Computed values

Formula  Space group  System  Theory  Average outward displacement of the defect's nearest neighbors [angstrom]  Maximum displacement of a host atom from its unrelaxed position [angstrom]
In$_2$ScAlO$_4$  P$\bar{3}$m1  neutral Al antisite on the Sc site (AlSc), 32 atoms per supercell  DFT-PBE  -0.123  0.124